First-principles data

crystal & symmetry & functional & net magnetic moment μ [μB/atom] \\
\hline
tetragonal Nb3Se2 & I4/mmm & rev-vdW-DF2 & 0.00 \\